DFT results

* PtPd2Te3Se3, V_Se[0] in a sheet, supercell of 36 atoms: HSE12 theoretical largest eigenvalue gap in the neighborhood of the Fermi level 0.648 eV, theoretical electronic gap between occupied and empty levels 0.648 eV
* CaPdCuGa (space group R3m, #160), (11-20) surface, 4.3 Å thick film: HSE06 theoretical bandgap 0.0 eV
* Ti4SnBiN2 (space group P-6m2, #187), (11-20) surface, 6.4 Å thick film: r2SCAN average distance from each atom to its closest neighbor 2.231 Å, extent of the slab's atomic coordinates along the surface normal 5.907 Å, minimum atomic pair distance r_min 1.966 Å
* MnGaGe (space group P4/nmm, #129), Ag_Mn, on 1 of 8 sublattice sites: r2SCAN electronic density of states near the Fermi level (within about 0.4 eV) 0.400 states/eV per atom, spin polarization near EF -25.05 %, largest atomic spin magnetic moment 3.509 μB